| Compound | Space group | Method | Result |
|---|---|---|---|
| Na2RuTeO6 | R3, rhombohedral | r2SCAN | average Na Bader charge 0.89 e; average Ru Bader charge 1.88 e; average Te Bader charge 3.29 e; average O Bader charge -1.16 e |
| MgZrSb2 | P-3m1 | r2SCAN+rVV10 | wavelength of the reflectance dip 530 nm; R_min at the reflectivity dip 37 % |
| HfNb15 | Pm-3m | r2SCAN | formation energy 0.02 eV/atom |
| ScMg4Pt15 | P4/mmm | r2SCAN | CIELAB lightness 84; CIELAB red-green coordinate a* -4; CIE b* -2; colour coordinate C* (CIELAB) 5 |